Within r2SCAN+D3(BJ), Pd2PtS4SeTe [P1] is found to have a density of states within about 0.4 eV of the Fermi level of 0.327 states/eV per atom, a highest zone-centre vibration of the computed cell of 320.0 cm⁻¹ and an energy of mixing from Pt3TeS4Se and Pd3TeS4Se in the R3 structure of 4.131 meV/atom.
Al4AsN2P [Pmm2] was studied in GGA-PBEsol, where its density of states within about 0.4 eV of the Fermi level equals 0.141 states/eV per atom and its highest zone-centre vibration of the computed cell equals 575.0 cm⁻¹.
Ba2Eu2InGa3Al4 [I4mm] was studied in LDA+U+SOC, where its density of states within about 0.4 eV of the Fermi level equals 0.393 states/eV per atom, its largest spin moment on one atom equals 6.720 μB and its largest orbital moment on one atom, in size equals 0.028 μB.
Within GGA-PBEsol, BaLi2Y [P4/mmm] is found to have a density of states within about 0.4 eV of the Fermi level of 1.282 states/eV per atom and a highest zone-centre vibration of the computed cell of 288.5 cm⁻¹.
Within r2SCAN+D3(BJ), ordered TiNbSe0.25S0.75 [I4mm] is found to have a density of states within about 0.4 eV of the Fermi level of 0.586 states/eV per atom, a highest zone-centre vibration of the computed cell of 355.3 cm⁻¹ and an energy of mixing from TiNbSe and TiNbS in the P4/nmm structure of 4.966 meV/atom.
Within r2SCAN+rVV10, ordered BaScAs0.5P0.5 [Imma] is found to have a density of states within about 0.4 eV of the Fermi level of 0.871 states/eV per atom.
Ru4AlGa3 [Im-3m] was studied in r²SCAN, where its density of states within about 0.4 eV of the Fermi level equals 0.781 states/eV per atom, its shear modulus (Hill average) equals 108.8 GPa, its Young's modulus (Hill average) equals 281.7 GPa, its highest zone-centre vibration of the computed cell equals 321.8 cm⁻¹, its energy of mixing from RuAl and RuGa in the Pm-3m structure equals -4.156 meV/atom and its Poisson's ratio (Hill average) equals 0.294.
WSnSe3Te [P3m1] was studied in r2SCAN+rVV10, where its density of states within about 0.4 eV of the Fermi level equals 0.288 states/eV per atom.
Within r²SCAN, Y6Ge3Se2S [C2/m] (-0.75% biaxial strain in the (001) plane) is found to have a density of states within about 0.4 eV of the Fermi level of 0.223 states/eV per atom, an energy relative to the unstrained cell of 1.261 meV/atom and a mean in-plane stress, positive in tension of -1.044 GPa.
Within PBEsol+SOC, CoMgPt2 [C2/m] is found to have a density of states within about 0.4 eV of the Fermi level of 0.960 states/eV per atom, a largest spin moment on one atom of 1.804 μB and a largest orbital moment on one atom, in size of 0.134 μB.
Within LDA, ordered Ba0.5Sr0.5Pd2Sn2 [P-1] is found to have a density of states within about 0.4 eV of the Fermi level of 0.476 states/eV per atom.
In6NbSbTe4 [C2/m] was studied in GGA-PBEsol, where its density of states within about 0.4 eV of the Fermi level equals 0.504 states/eV per atom, its shear modulus (Hill average) equals 14.46 GPa, its Young's modulus (Hill average) equals 39.03 GPa, its Poisson's ratio (Hill average) equals 0.349, its longitudinal speed of sound in a polycrystal equals 2.963 km/s and its transverse speed of sound in a polycrystal equals 1.427 km/s.
Within rMS-RPBEl, Pt2ScZn [Fmmm] is found to have a density of states within about 0.4 eV of the Fermi level of 0.295 states/eV per atom.
Fe3GaSb2 [P6/mmm] was studied in r²SCAN, where its density of states within about 0.4 eV of the Fermi level equals 0.616 states/eV per atom, its highest zone-centre vibration of the computed cell equals 234.9 cm⁻¹ and its largest spin moment on one atom equals 2.639 μB.
Within HSE, IrPtRh2 [P2/m] is found to have a density of states within about 0.4 eV of the Fermi level of 1.038 states/eV per atom, a highest zone-centre vibration of the computed cell of 238.8 cm⁻¹ and an energy of mixing from IrRh and PtRh in the R-3m structure of 33.44 meV/atom.
ordered Ta1.5Nb2.5Al0.5Ga0.5Ge [P1] was studied in r2SCAN+SOC, where its density of states within about 0.4 eV of the Fermi level equals 0.618 states/eV per atom and its energy of mixing from Ta8AlGaGe2 and Nb8AlGaGe2 in the P422 structure equals 2.473 meV/atom.